Simulation summary

PBEsol run on AlCu2Eu [C2/m] finished: a-axis lattice constant = 7.322 Å, b-axis lattice constant = 4.228 Å, c-axis lattice parameter = 5.475 Å, calculated density = 6.698 g/cm^3, ⟨dNN⟩ = 2.573 Å, average distance between Eu and its 14 nearest neighbours = 3.254 Å
r2SCAN run on InPt9Ti2 [P4/mmm] finished: a-axis lattice constant = 3.954 Å, c-axis lattice parameter = 11.88 Å, calculated density = 17.59 g/cm^3, ⟨dNN⟩ = 2.737 Å, average distance between Ti and its 12 nearest neighbours = 2.768 Å
r2SCAN run on trititanium aluminide [P63/mmc], Sc substitutional on Ti, sublattice concentration 1/18 finished: a-axis lattice constant = 5.778 Å, c-axis lattice parameter = 4.653 Å, ⟨d⟩ from the doped site to its 12 NNs = 2.917 Å, relative change in volume per atom = 1.514 %
r2SCAN run on silver(I) arsenate [P-43n], Ta substitutional on As, sublattice concentration 1/4 finished: a-axis lattice constant = 6.165 Å, ⟨d⟩ from the doped site to its 4 NNs = 1.863 Å, relative change in volume per atom = 1.232 %
HSE06 run on strontium stannate [Imma], Si substitutional on Sn, 8.33% Si-doped finished: a-axis lattice constant = 5.669 Å, b-axis lattice constant = 7.983 Å, c-axis lattice parameter = 5.705 Å, ⟨d⟩ from the doped site to its 6 NNs = 1.854 Å, relative change in volume per atom = -2.180 %
r2SCAN run on Al5Co4V [P4/mmm] finished: a-axis lattice constant = 2.802 Å, c-axis lattice parameter = 15.06 Å, calculated density = 5.920 g/cm^3, ⟨dNN⟩ = 2.464 Å, shortest interatomic contact = 2.437 Å
PBEsol run on CrHfN3Ti [Cm], Fe substitutional on Ti (site 1 of 2), sublattice concentration 1/6 finished: a-axis lattice constant = 10.03 Å, b-axis lattice constant = 3.056 Å, c-axis lattice parameter = 8.522 Å, ⟨d⟩ from the doped site to its 6 NNs = 2.161 Å, relative change in volume per atom = 0.153 %
PBEsol run on CrFe5Ni6 [C2/m] (remark: doubtful) finished: a-axis lattice constant = 12.13 Å, b-axis lattice constant = 4.904 Å, c-axis lattice parameter = 4.338 Å, calculated density = 8.801 g/cm^3, ⟨dNN⟩ = 2.441 Å, cell angle beta (conventional cell) = 91.72 °
r2SCAN run on C6Hf4NbTi [P3m1], Zr substitutional on Hf (site 1 of 4), sublattice concentration 1/16 finished: a-axis lattice constant = 3.231 Å, c-axis lattice parameter = 15.80 Å, ⟨d⟩ from the doped site to its 6 NNs = 2.318 Å, relative change in volume per atom = 0.197 %
HSE06 run on Ca2O6PbZr [R3] finished: a-axis lattice constant = 5.689 Å, c-axis lattice parameter = 14.53 Å
r2SCAN run on Mg4O7Zn3 [R-3m], In substitutional on Zn (site 1 of 2), 16.7% In-doped finished: a-axis lattice constant = 3.010 Å, c-axis lattice parameter = 52.30 Å, ⟨d⟩ from the doped site to its 6 NNs = 2.410 Å, relative change in volume per atom = 3.174 %
r2SCAN run on Rb2FeSe2O6 [R-3m], In substituting for Fe, 1 in 4 finished: a-axis lattice constant = 5.645 Å, c-axis lattice parameter = 19.48 Å, ⟨d⟩ from the doped site to its 6 NNs = 2.196 Å, relative change in volume per atom = 1.639 %
r2SCAN run on Ge2Si3Sn [Pmm2] finished: a-axis lattice constant = 4.020 Å, b-axis lattice constant = 4.031 Å, c-axis lattice parameter = 17.17 Å
PBEsol run on Co2Fe3Ni7 [Pmmm], Au substitutional on Ni (site 4 of 4), 7.14% Au-doped finished: a-axis lattice constant = 3.488 Å, b-axis lattice constant = 3.548 Å, c-axis lattice parameter = 10.56 Å, ⟨d⟩ from the doped site to its 12 NNs = 2.532 Å, relative change in volume per atom = 3.161 %
r2SCAN run on AgCu2PS4 [Pmn21], Mo substitutional on P, sublattice concentration 1/4 finished: a-axis lattice constant = 7.628 Å, b-axis lattice constant = 6.337 Å, c-axis lattice parameter = 6.220 Å, ⟨d⟩ from the doped site to its 4 NNs = 2.254 Å, relative change in volume per atom = 1.774 %
r2SCAN run on Cu4MnTe4 [I-42m], Re substitutional on Mn, sublattice concentration 1/4 finished: a-axis lattice constant = 5.930 Å, c-axis lattice parameter = 12.00 Å, ⟨d⟩ from the doped site to its 10 NNs = 2.785 Å, relative change in volume per atom = 0.200 %
r2SCAN run on K2PtTe2 [C2/m] finished: a-axis lattice constant = 8.892 Å, b-axis lattice constant = 10.31 Å, c-axis lattice parameter = 3.987 Å
r2SCAN run on AlInZr2 [P4/mmm] finished: a-axis lattice constant = 3.074 Å, c-axis lattice parameter = 8.707 Å
r2SCAN run on Hf3N4Nb [R-3m] finished: a-axis lattice constant = 3.180 Å, c-axis lattice parameter = 31.21 Å
r2SCAN run on Hf2In3Ti4 [C2/m] finished: a-axis lattice constant = 14.93 Å, b-axis lattice constant = 3.211 Å, c-axis lattice parameter = 7.902 Å
r2SCAN run on AuSe3SrY [Cmcm], Bi substitutional on Se (6-fold site), sublattice concentration 1/18 finished: a-axis lattice constant = 4.167 Å, b-axis lattice constant = 14.03 Å, c-axis lattice parameter = 10.72 Å, ⟨d⟩ from the doped site to its 6 NNs = 3.046 Å, relative change in volume per atom = 2.262 %
r2SCAN run on AuCuSr2 [P21/m], La substitutional on Sr (next to 3 Au and 4 Cu), sublattice concentration 1/16 finished: a-axis lattice constant = 6.169 Å, b-axis lattice constant = 4.510 Å, c-axis lattice parameter = 8.775 Å, ⟨d⟩ from the doped site to its 7 NNs = 3.202 Å, relative change in volume per atom = -0.674 %
PBEsol run on Br4Cl2Rb2Te [I4/m], S substitutional on Te, sublattice concentration 1/4 finished: a-axis lattice constant = 7.426 Å, c-axis lattice parameter = 10.42 Å, ⟨d⟩ from the doped site to its 6 NNs = 2.430 Å, relative change in volume per atom = -2.617 %
r2SCAN run on B2C2HfSr [P-3m1] finished: a-axis lattice constant = 2.965 Å, c-axis lattice parameter = 8.202 Å